Crystal & System & Theory & Remark & Result \\
\hline
bare Ge(100), with buckled dimers (p(2×2)) & one impact of a neutral 25 eV Ar atom, incident along the normal, aimed at a point 0.1 Å from the highest Ge atom, on a line that passes 0.10 Å from Ge at the top and 1.87 Å from Ge 1.6 Å below the top, slab at 0 K & r²SCAN molecular dynamics & the slab is thin for this impact; one trajectory, not a mean & kinetic energy of the atoms that stay (at the run's end, after 509 fs) 4.81 eV; gain in potential energy (at the run's end, after 509 fs) 9.79 eV; energy carried off by the damping that stands for the surrounding solid (at the run's end, after 509 fs) 8.48 eV \\
reconstructed F-terminated a-Al$_{2}$O$_{3}$ surface & one impact of a neutral 25 eV Ar atom, straight down the normal, aimed 1.32 Å off the F atom sitting 0.7 Å above the top and 1.45 Å off the Al atom sitting 0.5 Å below the top, slab at 0 K & r²SCAN molecular dynamics & one trajectory, not a mean; a learned potential made the glass & kinetic energy of the atoms that stay (at the run's end, after 227 fs) 7.41 eV; gain in potential energy (at the run's end, after 227 fs) 7.80 eV; energy carried off by the damping that stands for the surrounding solid (at the run's end, after 227 fs) 6.07 eV \\
clean Si(100) surface with the p(2×2) buckled-dimer reconstruction & one impact of a neutral 50 eV Ar atom, incident at 55° from the normal, on a line that passes 0.80 Å from Si at the top and 1.31 Å from Si 1.4 Å below the top, slab at 0 K & r²SCAN molecular dynamics & one trajectory, not a mean & kinetic energy of the atoms that stay (at the run's end, after 529 fs) 3.49 eV; gain in potential energy (at the run's end, after 529 fs) 9.72 eV; energy carried off by the damping that stands for the surrounding solid (at the run's end, after 529 fs) 15.06 eV \\
rearranged amorphous Si$_{3}$N$_{4}$ with NH$_{2}$ and NH groups & one impact of a neutral 25 eV Ne atom, incident along the normal, aimed at a point 0.1 Å from the highest Si atom, on a line that passes 0.60 Å from H 0.7 Å above the top and 0.66 Å from N at the top, slab at 0 K & r²SCAN molecular dynamics & one trajectory, not a mean; a learned potential made the glass & kinetic energy of the atoms that stay (at the run's end, after 391 fs) 3.46 eV; gain in potential energy (at the run's end, after 391 fs) 9.39 eV; energy carried off by the damping that stands for the surrounding solid (at the run's end, after 391 fs) 7.59 eV \\
F/W(110) with 14.2 F per nm² added to the bare surface & one impact of a neutral 15 eV Ar atom, incident along the normal, on a line that passes 1.68 Å from F 1.6 Å above the top and 1.37 Å from F 1.3 Å above the top, slab at 0 K & r²SCAN molecular dynamics & one trajectory, not a mean & kinetic energy of the atoms that stay (at the run's end, after 299 fs) 4.04 eV; gain in potential energy (at the run's end, after 299 fs) 3.94 eV; energy carried off by the damping that stands for the surrounding solid (at the run's end, after 299 fs) 2.16 eV \\